First-principles data

Within HSE06 + one-dimensional multiphonon theory, Feᵢ in wurtzite gallium nitride (spin magnetic moments of 4 and 3 μB in charge states +2 and +1, respectively) (remark: from an extrapolated curve; such values missed their lab check badly, and real capture can be far faster) is found to have a direct MPE hole capture cross section at 300 K (initial charge +1) of 8.2e-23 cm², a direct MPE hole capture cross section at 150 K (initial charge +1) of 3.3e-24 cm², a direct MPE hole capture cross section at 450 K (initial charge +1) of 9.8e-22 cm², a nonradiative hole capture coefficient at 300 K, direct multiphonon emission, for a centre initially in charge state +1 of 8.2e-16 cm³/s and an activation energy of the hole capture cross section near 300 K for charge state +1 of 0.14 eV.
Within DFT-r2SCAN, O migration by the interstitial mechanism in Nb2N (space group P-31m) (at the highest saddle for diffusion within the (001) plane, O next to 4 Nb) is found to have a q_Bader(O) of -1.30 e and a Bader atomic volume of oxygen of 9.9 Å3.
octafluorocyclobutane adsorbed on Si(111), with one CH3 on each top Si atom (coverage 0.87 per nm², intact) was studied in HSE06-D3//r2SCAN+rVV10 (remark: not checked against measurements), where its adsorption energy E_ads (negative = exothermic) equals -0.21 eV.
An O atom (bonded to 3 In; 1.88 Å from the defect) at interstitial H (charge +1; as a hydroxyl; nearest metals In at 2.4 Å, Zn at 2.5 Å, Zn at 2.6 Å, In at 2.6 Å and In at 2.6 Å) in amorphous InGaZnO_x (In/Ga/Zn molar ratio 3/1/1) was studied in HSE06 on r2SCAN geometries (remark: such values missed their lab check; a learned potential made the glass), where its ¹⁷O NMR quadrupolar coupling parameter C_Q equals 5.89 MHz.